Computed values

- Cs3AgAuCl2Br3 (I4mm): rMS-RPBEl (remark: doubtful: the cell and its end members may not have kept one structure) Cs3Ag2Cl2Br3–Cs3Au2Cl2Br3 mixing energy (I4/mmm endmembers as reference) 1.560 meV atom⁻¹